FeRh4Si2 in R-3m | HSE06 (remark: doubtful: it includes the strain energy of another functional's geometry) | formation energy: -0.89 eV/atom
Zr4VN4 in I4/m | PBEsol | formation energy: -1.66 eV/atom
InSbS in C2/m | r²SCAN+D4 (remark: doubtful: it includes the strain energy of another functional's geometry) | formation energy: -0.47 eV/atom
MgZnV2O6 in Amm2, #38 | r²SCAN | formation energy: -2.56 eV/atom
Ca4Bi3SbO14 in C2/m, #12 | SOGGA11 | formation energy: -1.47 eV/atom
Sr2Au2Bi in Cmmm, #65 | r²SCAN | formation energy: -0.89 eV/atom
MgZn4Se5 in I-4 | r²SCAN | formation energy: -0.96 eV/atom
LaIrGeN in P4/nmm, #129 | r²SCAN | formation energy: -1.03 eV/atom
GdCoBC in Cc, #9 | r²SCAN (remark: doubtful) | formation energy: -0.38 eV/atom
Fe6CoNi5Pt2 in Amm2 | r²SCAN | formation energy: -0.10 eV/atom
Si13C in Imm2, #44 | AM05 | formation energy: 0.09 eV/atom
NiSeS5F2 in P1, #1 | rev-vdW-DF2 | formation energy: -0.57 eV/atom